Simulation summary

We ran DFT-HSE06 on a neutral cobalt antisite on the platinum site (site 4 of 4) in CoPt4Ni3Si8 (cobalt platinum nickel silicide) (Pm) (relative to the pure elements, supercell of 32 atoms) (remark: doubtful: it includes the strain energy of another functional's geometry) and found that its defect formation energy is 1.00 eV.